{"formula": "SnRuCa(100) surface", "sg": "P4/nmm, No. 129", "case": "11.3-Å-thick slab", "xc": "TASK", "average DOS within approximately ±0.2 eV of the Fermi level [states/eV per atom]": 0.464}
{"formula": "Sr4GaSi3", "sg": "Pmm2", "case": "Ge substituting for Si (site 1 of 3), 1 in 12", "xc": "HSE06", "average DOS within approximately ±0.4 eV of the Fermi level [states/eV per atom]": 0.256}